First-principles data

Calculations on the reaction RhCp(CO)2(g) + 25/4 O2(g) → Rh(s) + 5 CO2(g) + 2 CO(g) + 5/2 H2O(g) with r2SCAN+rVV10//rev-vdW-DF2 (remark: this method missed its lab check, putting depositions too far uphill) yield an electronic energy change of the reaction, ΔE of -24.73 eV, a thermodynamic driving force as ΔG of reaction at 200 °C, each gas at 1 bar of -25.96 eV, a thermodynamic driving force as ΔG of reaction at 300 °C, each gas at 1 bar of -26.23 eV and a thermodynamic driving force as ΔG of reaction at 400 °C, each gas at 1 bar of -26.51 eV.
Calculations on the reaction Al(CH3CH(CH2)CH3)3(g) + Ru(chd)(CO)3(g) → RuAl(s) + chd(g) + 3 CH3C(CH2)CH3(g) + 3 CO(g) + 3/2 H2(g) (chd: 1,3-cyclohexadiene) with rev-vdW-DF2 (remark: this method missed its lab check, putting depositions too far uphill) yield an electronic energy change of the reaction, ΔE of 3.61 eV, a thermodynamic driving force as ΔG of reaction at 200 °C, each gas at 1 bar of -1.56 eV, a thermodynamic driving force as ΔG of reaction at 300 °C, each gas at 1 bar of -2.50 eV and a thermodynamic driving force as ΔG of reaction at 400 °C, each gas at 1 bar of -3.44 eV.
Calculations on the reaction Ni(iPr-amd)2(g) + 2 SiH3CH3(g) → NiSi2(s) + 7 C2H2(g) + 4 HCN(g) + 14 H2(g) (iPr-amd: N,N'-diisopropylacetamidinate) with r2SCAN+rVV10//rev-vdW-DF2 (remark: this method missed its lab check, putting depositions too far uphill) yield an electronic energy change of the reaction, ΔE of 29.92 eV, a thermodynamic driving force as ΔG of reaction at 200 °C, each gas at 1 bar of 11.77 eV, a thermodynamic driving force as ΔG of reaction at 300 °C, each gas at 1 bar of 8.70 eV and a thermodynamic driving force as ΔG of reaction at 400 °C, each gas at 1 bar of 5.59 eV.
With optB88-vdW//rev-vdW-DF2, we obtain for the reaction Ni(Me-amd)2(g) + 4 HCOOH(g) → Ni(s) + 4 HCN(g) + 8 CO(g) + 11 H2(g) (Me-amd: N,N'-dimethylacetamidinate) (remark: this method missed its lab check, putting depositions too far uphill) an electronic energy change of the reaction, ΔE of 15.61 eV, a thermodynamic driving force as ΔG of reaction at 200 °C, each gas at 1 bar of 0.85 eV, a thermodynamic driving force as ΔG of reaction at 300 °C, each gas at 1 bar of -1.61 eV and a thermodynamic driving force as ΔG of reaction at 400 °C, each gas at 1 bar of -4.09 eV.
With r2SCAN+rVV10//rev-vdW-DF2, we obtain for the reaction Cu(P(CH3)3)Cp(g) + 23/2 O3(g) → Cu(s) + P(CH3)3(g) + 4 CO2(g) + CO(g) + 23/2 O2(g) + 5/2 H2O(g) (remark: this method missed its lab check, putting depositions too far uphill) an electronic energy change of the reaction, ΔE of -44.03 eV, a thermodynamic driving force as ΔG of reaction at 200 °C, each gas at 1 bar of -49.03 eV, a thermodynamic driving force as ΔG of reaction at 300 °C, each gas at 1 bar of -50.10 eV and a thermodynamic driving force as ΔG of reaction at 400 °C, each gas at 1 bar of -51.14 eV.
With optB88-vdW//rev-vdW-DF2, we obtain for the reaction WH2Cp2(g) + 4 CH3OH(g) → W(s) + 5 C2H4(g) + 4 HCHO(g) (remark: this method missed its lab check, putting depositions too far uphill) an electronic energy change of the reaction, ΔE of 3.88 eV, a thermodynamic driving force as ΔG of reaction at 200 °C, each gas at 1 bar of 0.24 eV, a thermodynamic driving force as ΔG of reaction at 300 °C, each gas at 1 bar of -0.43 eV and a thermodynamic driving force as ΔG of reaction at 400 °C, each gas at 1 bar of -1.08 eV.
With r2SCAN+rVV10//rev-vdW-DF2, we obtain for the reaction Mo((CH3)3CN)2(N(CH3)2)2(g) + CH3CH(CH3)OH(g) → Mo(s) + 2 CH3C(CH3)NH(g) + CH3C(CH3)O(g) + 2 CH3NCH2(g) + 2 CH4(g) (remark: this method missed its lab check, putting depositions too far uphill) an electronic energy change of the reaction, ΔE of 2.88 eV, a thermodynamic driving force as ΔG of reaction at 200 °C, each gas at 1 bar of -1.41 eV, a thermodynamic driving force as ΔG of reaction at 300 °C, each gas at 1 bar of -2.21 eV and a thermodynamic driving force as ΔG of reaction at 400 °C, each gas at 1 bar of -3.00 eV.
Calculations on the reaction Ru(C6H6)(tmm)(g) + 4 CH3CH(CH3)OH(g) → Ru(s) + 4 CH3C(CH2)OH(g) + 5 C2H4(g) (tmm: trimethylenemethane) with optB88-vdW//rev-vdW-DF2 (remark: this method missed its lab check, putting depositions too far uphill) yield an electronic energy change of the reaction, ΔE of 4.14 eV, a thermodynamic driving force as ΔG of reaction at 200 °C, each gas at 1 bar of 0.35 eV, a thermodynamic driving force as ΔG of reaction at 300 °C, each gas at 1 bar of -0.35 eV and a thermodynamic driving force as ΔG of reaction at 400 °C, each gas at 1 bar of -1.05 eV.